Calculated properties

formula, space group, method, reflectivity at 450 nm [%], reflectivity at 550 nm [%], reflectivity at 633 nm [%], reflectivity at 650 nm [%]
BaInBi₃, "Pmn2₁, #31", r2SCAN+rVV10, 52, 50, 52, 53
TaNb₂Ir, "Ama2, #40", DFT-r2SCAN, 63, 63, 64, 65
Sc₅Pd₄Ge₆, "Immm, #71", DFT-r2SCAN, 48, 51, 52, 52
Y₃Ni₂Ge₇, "Cmmm, #65", DFT-r2SCAN, 55, 59, 64, 64
La₂PS, "Pmmn, #59", r2SCAN+rVV10, 27, 22, 14, 12
W₃O₈, "Cmmm, #65", r2SCAN+U, 16, 9, 13, 18
Li₂CdSn, "Fm-3m, #225", DFT-r2SCAN, 77, 77, 74, 72
TiTaPdCu, "P4mm, #99", DFT-r2SCAN, 53, 57, 57, 57
BaPt₅Ga₂, "Immm, #71", DFT-r2SCAN, 60, 59, 59, 59
Ca3AuAl3Sn2, P-62m, DFT-r2SCAN, 56, 59, 59, 57
TaNbMo, "Fmm2, #42", DFT-r2SCAN, 58, 58, 59, 60
Ti4CN, P2/m, DFT-r2SCAN, 41, 45, 47, 47